{"compound": "LaGaAl2", "space_group": "Ama2", "method": "r2SCAN", "DOS(E_F) [per eV per atom]": 0.32}
{"compound": "cadmium tetrabromoaluminate", "space_group": "C2/m, no. 12", "method": "r²SCAN+rVV10", "formation enthalpy [eV per atom]": -1.19}